Calculated properties

| Formula | System | Theory | Remark | Result |
|---|---|---|---|---|
| Ti solute atom at the Σ9 (221) symmetric tilt grain boundary about the [1-10] axis in body-centred cubic Mo | areal solute density 1/0.89 nm⁻² | DFT (r2SCAN) | not checked against measurements | E(solute at its most stable site on either fracture surface) − E(solute on a substitutional site in bulk Mo) -0.17 eV |
| amorphous In-Zn oxide (In:Zn = 1:2) | O atom (bonded to 1 In and 3 Zn; 3.03 Å from the defect) at an O vacancy (charge +2; the missing O was bonded to 1 In and 3 Zn; nearest metals Zn at 2.0 Å, Zn at 2.2 Å, In at 2.4 Å, Zn at 2.7 Å and Zn at 3.3 Å) | DFT (r2SCAN) | not checked against measurements; a learned potential made the glass; includes a lasting rearrangement of the glass; without the cell's charged background, about 0.2 eV higher per unit of positive charge; with the core hole its sign may differ | O 1s binding energy shift without final-state effects, relative to the O average in the defect-free film 0.05 eV; ΔEB(O 1s, initial state) with respect to the same site in the defect-free cell 0.00 eV |
| amorphous InGaZnO4 quenched at 270 K/ps | O atom (bonded to 4 Zn; 3.15 Å from the defect) at interstitial H (charge -1; as H on metal; nearest metals Zn at 1.7 Å, In at 1.9 Å, Ga at 2.9 Å, In at 3.1 Å and Ga at 3.5 Å) | DFT (r2SCAN) | such values missed their lab check; a learned potential made the glass; usually not the lowest form at this charge; includes a lasting rearrangement of the glass | nuclear quadrupole coupling constant C_Q of ¹⁷O -1.65 MHz; asymmetry ηQ of the quadrupole coupling tensor 0.77 |
| bare C54-TiSi2(001) | surface Ti atom (bonded to H and 8 Si, and to C of the adsorbate; 0.1 Å above the adsorbate-free surface's top heavy atom) beside intact adsorbed GaMe3, coverage 0.64 per nm² | r²SCAN+rVV10 | the thin slab distorts; the surface is metastable, as it has a lower form; at best metastable, as a reacted form is lower | Ti–H bond length 2.11 Å; shortest Ti–Si bond 2.61 Å; d_max(Ti–Si) 2.86 Å; surface–adsorbate Ti–C bond length 2.61 Å |